First-principles data

Calculations on the monoclinic Ni₃Sn₄(001) surface in No. 12 (5.1 Å film) with DFT-LDA yield a D(E) averaged from about 0.2 eV below to about 0.2 eV above EF of 0.773 states/eV per atom.
With r²SCAN, we obtain for orthorhombic ordered Hf₀.₇₅Zr₀.₂₅N in No. 44 a D(E) averaged from about 0.2 eV below to about 0.2 eV above EF of 0.225 states/eV per atom.